AuGeAs (C2); HSE06; calculated E_g 0.46 eV
gadolinium gallium garnet (Gd₃Ga₅O₁₂), Auᵢ defect; r2SCAN; volume change on inserting one Au atom 27.2 Å³; Au-induced change in net cell magnetic moment (one atom added) 1 μ_B